Formula, Space group, Functional, Remark, Result
tetragonal Au3 Ba2 Cu1 Ge4, P-4m2, r²SCAN, -, reflectance (450 nm) 42 %; reflectance (550 nm) 47 %; reflectance (633 nm) 54 %; reflectance (650 nm) 54 %
triclinic B2 Ge1 O5, P1, r2SCAN + spin-orbit coupling, -, valence spin splitting 2 meV; conduction spin splitting 0.00 meV
rhombohedral Cs1 F6 K2 Pu1, R3, r2SCAN+U, -, field gradient Vzz (Cs) 5.81 ×10²¹ V/m²; field gradient's asymmetry (Cs) 0.17; quadrupole coupling size (Cs) 0.482 MHz; highest NQR line (Cs) 0.103 MHz
tetragonal Mg4 Rh3, I4/mmm, r²SCAN, "metallic, and in good metals electrons carry most of the heat", bulk over shear modulus 1.75; longitudinal sound speed 5.13 km/s; transverse sound speed 2.92 km/s; mean sound speed 3.25 km/s; Debye temperature 386 K; minimum lattice thermal conductivity 0.98 W/(m K)